Computed values

Task: estimate the r2SCAN meta-GGA result for Si: silicon with 1 Ga, 1 N and 2 H added, and 1 Si removed, structure ee28ef.
Answer: energy change from the start -3.45 eV